First-principles data

Compound  Space group  System  Functional  Remark  Result
AgCuIn4  I422, #97  neutral missing Cu atom, supercell size: 24 atoms, reference: pure elements  LDA  doubtful: it includes the strain energy of another functional's geometry  defect formation energy 0.35 eV
ordered Ba0.8Sr0.2  I4/m, #87  -  PBEsol  -  D(E) averaged from about 0.2 eV below to about 0.2 eV above EF 1.200 states/eV per atom
SiC2  P-3m1, #164  -  PBEsol  -  volume 9.1 Å3/atom
RuGeS(100)  Pmn21, #31  5.9 Å slab  PBE  -  γ_surf 1.27 J/m²
layered LiTiO2  -  substitutional N impurity at the O site, site fraction 1/14  PBEsol  -  lattice constant a 2.892 Å; cell parameter along the c axis 14.77 Å; mean dopant-site bond length (CN = 6) 2.038 Å; volumetric strain based on volume per atom 0.796 %
HfTi2NiSi4  Pm, #6  -  PET-OMat-S (machine-learned potential)  -  bulk modulus B 115 GPa
ordered Ge0.5Si2.5N4  I-4, #82  substitutional Bi impurity at the Si site (site 1 of 2), site fraction 1/10  PBE+D3(BJ)  doubtful: it includes the strain energy of another functional's geometry  energy of substitution 6.43 eV
Al5PAs4  R3m  (11-20) surface, 8.0 Å film  PBE  -  nearest-neighbor distance averaged over all atoms 2.426 Å; film thickness (nucleus to nucleus) 6.604 Å; minimum interatomic distance 2.336 Å
TiFeO3  R32, #155  -  r2SCAN  -  magnetic moment 0.80 μB per atom
Zn3SeTe2  Cmc21  neutral Te vacancy (site 2 of 2), 24-atom cell  HSE06@PBE  -  theoretical max. energy gap near EF 1.849 eV; theoretical E_LUMO − E_HOMO 1.849 eV
NaCl-type CsI  -  neutral Cs-on-I antisite defect, 32-atom simulation cell  PBEsol  -  mean radial displacement of the defect's first coordination shell (positive outward) 0.272 Å; greatest distance moved by any host atom 0.272 Å
β1-PdZn(101)  -  13.3 Å slab  LDA  -  work function 5.00 eV